Q: What does DD-PBE0 on HSE06 geometries give for a complex of substitutional Ga on the Ti site and substitutional Ga on the Ti site in rutile TiO2 (space group P4_2/mnm, No. 136) (charge -1, spin 1/2, about C2 symmetry, nucleus: O with 2 Ga at 2.04 Å and 1 Ti at 2.16 Å, with the most spin) (remark: this charge is never the stable one)?
A: The isotropic ¹⁷O hyperfine constant A_iso is -42.7 MHz, the ¹⁷O anisotropic hfi parameter (A∥ − a)/2 is -123 MHz, the ¹⁷O quadrupolar coupling constant CQ is -12.4 MHz and the integrated spin magnetization in the atom's Voronoi volume is 0.830 electrons.

Task: estimate the PBEsol on HSE06 geometries result for a complex of substitutional C on the O site and substitutional Si on the Hf site in ferroelectric orthorhombic HfO2 (charge +1, spin 1/2, on the O site with 4 Hf at a mean 2.18 Å, about C1 symmetry, nucleus: O with 1 C at 1.43 Å and 3 Hf at 2.13 to 2.36 Å, 1.43 Å from the atom with the most spin) (remark: the electron may be partly the host's own).
Answer: isotropic ¹⁷O hyperfine constant A_iso -2.64 MHz, ¹⁷O anisotropic hfi parameter (A∥ − a)/2 -15.3 MHz, ¹⁷O quadrupolar coupling constant CQ -6.93 MHz and integrated spin magnetization in the atom's Voronoi volume 0.094 electrons

Q: What does PBEsol on HSE06 geometries give for a complex of substitutional Ge on the Zr site and substitutional Nb on the Zr site in m-ZrO2 (charge -2, spin 1/2, about C1 symmetry, nucleus: O with 1 Ge at 2.02 Å, 1 Zr at 2.05 Å and 1 Nb at 2.06 Å, 2.06 Å from the atom with the most spin)?
A: The isotropic ¹⁷O hyperfine constant A_iso is 4.56 MHz, the ¹⁷O anisotropic hfi parameter (A∥ − a)/2 is -3.18 MHz, the ¹⁷O quadrupolar coupling constant CQ is 1.97 MHz and the integrated spin magnetization in the atom's Voronoi volume is 0.035 electrons.

Q: What does HSE06 give for a complex of substitutional Be on the Ga site and substitutional Li on the Ga site in monoclinic Ga2O3 (charge -2, spin 1/2, on the Ga site with 4 O at a mean 1.84 Å and the Ga site with 6 O at a mean 2.00 Å, about C1 symmetry, nucleus: O with 1 Be at 1.66 Å and 2 Ga at 1.93 Å, 2.6 Å from the atom with the most spin)?
A: The isotropic ¹⁷O hyperfine constant A_iso is -6.22 MHz, the ¹⁷O anisotropic hfi parameter (A∥ − a)/2 is -7.56 MHz, the ¹⁷O quadrupolar coupling constant CQ is 4.77 MHz, the asymmetry parameter of the electric-field-gradient (EFG) tensor is 0.09, the integrated spin magnetization in the atom's Voronoi volume is 0.041 electrons and the l = 0 projected spin population in the atom's PAW sphere is 0.001 electrons.

Task: estimate the PBEsol on HSE06 geometries result for a complex of substitutional Y on the Al site and substitutional Zn on the Al site in α-Al2O3 (space group R-3c, No. 167) (charge +1, spin 1, about C1 symmetry, nucleus: O with 4 Al at 1.86 to 2.00 Å, 4.7 Å from the atom with the most spin).
Answer: isotropic ¹⁷O hyperfine constant A_iso -3.58 MHz, ¹⁷O anisotropic hfi parameter (A∥ − a)/2 -7.82 MHz, ¹⁷O quadrupolar coupling constant CQ 1.09 MHz and integrated spin magnetization in the atom's Voronoi volume 0.095 electrons

Q: What does PBEsol on HSE06 geometries give for Hf on Si's site next to interstitial Na in α-quartz SiO2 (space group P3221) (charge 0, spin 1/2, about C1 symmetry, nucleus: O with 1 Si at 1.58 Å, 1 Hf at 2.01 Å and 1 Na at 2.12 Å, 2.01 Å from the atom with the most spin) (remark: this charge is never the stable one)?
A: The isotropic ¹⁷O hyperfine constant A_iso is -47.7 MHz, the ¹⁷O anisotropic hfi parameter (A∥ − a)/2 is -2.07 MHz, the ¹⁷O quadrupolar coupling constant CQ is -3.30 MHz and the integrated spin magnetization in the atom's Voronoi volume is 0.046 electrons.

Task: estimate the HSE06 result for Rh on Hf's site in HfZrO4 (space group Pc) (polar orthorhombic phase, Hf and Zr in alternate (001) planes, charge -2, spin 1/2, about C1 symmetry, nucleus: O with 2 Zr at 2.14 to 2.22 Å, 1 Rh at 2.15 Å and 1 Hf at 2.22 Å, 2.15 Å from the atom with the most spin).
Answer: isotropic ¹⁷O hyperfine constant A_iso -9.01 MHz, ¹⁷O anisotropic hfi parameter (A∥ − a)/2 -1.30 MHz, ¹⁷O quadrupolar coupling constant CQ -1.76 MHz, asymmetry parameter of the electric-field-gradient (EFG) tensor 0.76, integrated spin magnetization in the atom's Voronoi volume 0.005 electrons and l = 0 projected spin population in the atom's PAW sphere 0.001 electrons

Task: estimate the HSE06 result for a complex of substitutional Al on the La site and a H interstitial in hexagonal La2O3 (space group P-3m1, No. 164) (charge 0, spin 1/2, about C1 symmetry, nucleus: O with 4 La at 2.33 to 2.39 Å, 2.39 Å from the atom with the most spin) (remark: this charge is never the stable one; the cell is far too small for this state).
Answer: isotropic ¹⁷O hyperfine constant A_iso -2.23 MHz, ¹⁷O anisotropic hfi parameter (A∥ − a)/2 -4.01 MHz, ¹⁷O quadrupolar coupling constant CQ 0.91 MHz, asymmetry parameter of the electric-field-gradient (EFG) tensor 0.49, integrated spin magnetization in the atom's Voronoi volume 0.076 electrons and PAW-sphere p spin population of the atom 0.015 electrons